## cubic LiMgNdHg (F-43m)
PET-OMat-S (machine-learned potential) results
remark: not the ground state
bulk modulus: 39 GPa

## tetragonal HfNbCN (P4/mmm), using the TiNbCN cell parameters
DFT-PBEsol results
bulk modulus: 442 GPa

## tetragonal CoNiSn<sub>4</sub> (P4/nmm)
MACE-MPA-0 (machine-learned potential) results
bulk modulus: 81 GPa

## InGaAlP3 (P3m1)
SevenNet-l3i5 (machine-learned potential) results
bulk modulus: 64 GPa

## orthorhombic Ni<sub>2</sub>CoIn<sub>3</sub> (Cmmm)
PET-OMat-S (machine-learned potential) results
bulk modulus: 103 GPa

## rhombohedral MgCdSe<sub>2</sub> (R-3m), using the MgZnSe<sub>2</sub> cell parameters
PET-MAD-S 1.6 (machine-learned potential) results
bulk modulus: 99 GPa

## Ru (Fm-3m)
LAK results
bulk modulus: 280 GPa
observed: Ru (hcp, P63/mmc): bulk modulus = 327 GPa

## hexagonal TaWS<sub>4</sub> (P-6m2)
rVV10 results
bulk modulus: 58 GPa

## orthorhombic PdCuSn<sub>8</sub> (C222)
MACE-MPA-0 (machine-learned potential) results
bulk modulus: 51 GPa

## CoIr2Si6 (I4/mmm)
PET-OMat-S (machine-learned potential) results
bulk modulus: 163 GPa

## alpha-cristobalite GeO2 (P41212)
DFT (LDA) results
bulk modulus: 26 GPa
observed: GeO2 (rutile type, P42/mnm): bulk modulus = 265 GPa (K' fixed at 4, high-pressure X-ray diffraction)

## hexagonal Ni<sub>4</sub>InGa (P-6m2)
MACE-MPA-0 (machine-learned potential) results
bulk modulus: 148 GPa

## tetragonal Sc<sub>2</sub>Ga<sub>2</sub>AlN<sub>5</sub> (I-4m2)
PET-OMAD-S (machine-learned potential) results
bulk modulus: 165 GPa

## trigonal Te (P3121)
PBE+D3(BJ) results
bulk modulus: 37 GPa
observed: bulk modulus = 24 GPa

## cubic Ti<sub>3</sub>Hg (Pm-3m)
DFT-PBEsol results
bulk modulus: 129 GPa

## orthorhombic AlOI (Pmmn)
PET-OMAD-S+D3(BJ) (machine-learned potential) results
bulk modulus: 53 GPa